Computed values

crystal & symmetry & theory & remark & formation energy per atom [eV atom⁻¹] \\
\hline
Ge4SSeTe2 & P1 & MACE-MPA-0 (machine-learned potential) & doubtful: it includes the strain energy of another functional's geometry & -0.13 \\
Li$_2$MnF$_6$ & P$\bar{3}$1m & DFT (r2SCAN) & doubtful: it includes the strain energy of another functional's geometry & -2.93 \\
MgCdSn$_2$O$_6$ & R3 & MS2 & doubtful: it includes the strain energy of another functional's geometry & -1.83 \\
Sr$_5$CaSnGeO$_2$ & Amm2 & DFT (r2SCAN) & - & -1.66 \\
YGa$_3$O$_6$ & R3 & DFT (r2SCAN) & - & -2.46 \\
Ti$_3$Nb$_5$C$_4$ & P3m1 & DFT-PBE & - & -0.52 \\
Au$_2$HgSiTe$_4$ & I$\bar{4}$2m & MACE-MPA-0+D3(BJ) (machine-learned potential) & - & 0.01 \\
Li$_2$V$_3$O$_4$F$_4$ & Pm & PBE+U & - & -2.83 \\